Simulation summary

We ran PBEsol+SOC on Pt2Si (I4/mmm) and found that its electronic DOS in a window of about ±0.2 eV centered on the Fermi energy is 0.256 states/eV per atom and its average Fermi velocity is 9.591 10⁵ m/s.
We ran DFT-PBEsol on the Mn-Fe-Co compound MnFeCo (I4mm) (under uniaxial strain of -1% in the [110] direction) (remark: doubtful) and found that its lattice constant a is 2.417 Å, its cell parameter along the c axis is 10.45 Å, its calculated density is 9.236 g/cm^3, its average nearest-neighbour interatomic distance is 2.415 Å, its smallest first-neighbour distance of cobalt is 2.414 Å and its maximum distance from Co to its first-shell neighbors is 2.463 Å.